{"compound": "Co3NiSi8", "space_group": "Pm-3m", "method": "DFT-r2SCAN", "(1/ρ)(dρ/dT) at 300 K [% per K]": 0.42, "volume resistivity at 77 K [μΩ cm]": 0.70, "ρ_wire (8 nm, 300 K, best of three axes) [μΩ cm]": 23, "current-weighted average electron MFP ⟨ℓ⟩ at 300 K [nm]": 15, "Drude scattering time τ at 300 K [fs]": 16, "electronic part of the thermal conductivity at 300 K derived from the electrical resistivity via the W–F law [W/mK]": 86}
{"compound": "dicesium trisulfide", "space_group": "Cmc21, No. 36", "method": "r2SCAN+rVV10 and r2SCAN", "second-order elastic constant C11 [GPa]": 23.6, "second-order elastic constant C12 [GPa]": 15.3, "second-order elastic constant C13 [GPa]": 10.4, "second-order elastic constant C22 [GPa]": 24.0, "second-order elastic constant C23 [GPa]": 11.2, "second-order elastic constant C33 [GPa]": 20.2}
{"compound": "La4Zr3O12", "space_group": "P-1, No. 2", "system": "at a temperature of 600 K", "method": "DFT-r2SCAN", "phonon frequency below which 50% of the heat is carried [cm⁻¹]": 56, "phonon frequency below which 90% of the heat is carried [cm⁻¹]": 169}
{"compound": "Na3Ca3InP4", "space_group": "P63mc, No. 186", "method": "DFT-r2SCAN", "pressure derivative of the highest mode frequency [cm-1/GPa]": 8.5, "Grüneisen parameter of the highest-frequency mode": 1.04, "lowest mode Grüneisen parameter γi, excluding modes below 50 cm-1": 0.1, "volumetric elastic modulus [GPa]": 41}
{"compound": "stannite Cu2CdSnS4", "space_group": "I-42m", "system": "at 300 K", "method": "DFT-r2SCAN", "median phonon MFP for thermal transport [nm]": 130, "median speed of heat-carrying phonons [km s⁻¹]": 2.2, "median phonon lifetime (heat-carrying modes) [ps]": 55}
{"compound": "Cu2MoTe4", "space_group": "I-42m, No. 121", "system": "electrons as charge carriers", "method": "r2SCAN + spin-orbit coupling", "remark": "The undoped crystal's own electrons and holes change the coefficient by 10 μV/K or more up to 10¹⁹ per cm³ at 600 K and up to 10²⁰ at 900 K, and the second set's often at heavier doping and lower temperature too. Those values, of which some even have their sign reversed, hang on the gap, and on giving electrons and holes the same relaxation time. r2SCAN usually makes a gap too narrow. HSE06 gives these bands a gap of 0.71 eV", "Seebeck coefficient (1e+18 cm⁻³ doping, 600 K) [μV K⁻¹]": 78, "Seebeck coefficient (1e+19 cm⁻³ doping, 600 K) [μV K⁻¹]": -394, "Seebeck coefficient (1e+20 cm⁻³ doping, 600 K) [μV K⁻¹]": -316, "Seebeck coefficient (1e+21 cm⁻³ doping, 600 K) [μV K⁻¹]": -150}
{"compound": "MnZr(BO3)2", "space_group": "R-3", "method": "r2SCAN+U", "one-dimensional rms displacement of Mn atoms at 298 K [Å]": 0.079, "one-dimensional rms displacement of Zr atoms at 298 K [Å]": 0.065, "one-dimensional rms displacement of B atoms at 298 K [Å]": 0.072, "one-dimensional rms displacement of O atoms at 298 K [Å]": 0.081}
{"compound": "Y2OS2", "space_group": "P21/c", "system": "electrons", "method": "HSE06 + spin-orbit coupling", "Seebeck coefficient (1e+18 cm⁻³ doping, 300 K) [μV K⁻¹]": -688, "Seebeck coefficient (1e+19 cm⁻³ doping, 300 K) [μV K⁻¹]": -490, "Seebeck coefficient (1e+20 cm⁻³ doping, 300 K) [μV K⁻¹]": -295, "Seebeck coefficient (1e+21 cm⁻³ doping, 300 K) [μV K⁻¹]": -121}
{"compound": "SrSi7N10", "space_group": "Pc", "system": "electrons", "method": "r2SCAN + spin-orbit coupling", "Seebeck coefficient (1e+18 cm⁻³ doping, 900 K) [μV K⁻¹]": -552, "Seebeck coefficient (1e+19 cm⁻³ doping, 900 K) [μV K⁻¹]": -356, "Seebeck coefficient (1e+20 cm⁻³ doping, 900 K) [μV K⁻¹]": -177, "Seebeck coefficient (1e+21 cm⁻³ doping, 900 K) [μV K⁻¹]": -74}
{"compound": "ordered Sr0.375Ca0.625Te", "space_group": "R-3m, No. 166", "method": "r2SCAN and r2SCAN+rVV10", "frequency of the highest polar LO mode [cm⁻¹]": 219}
{"compound": "Sn2(BF4)F3", "space_group": "Pnma, No. 62", "method": "r2SCAN+rVV10", "constant-volume specific heat (Cv, 298 K) [J/g·K]": 0.517}
{"compound": "8H-silicon carbide", "method": "DFT-r2SCAN", "mass-specific heat capacity at 300 K [J/g·K]": 0.671}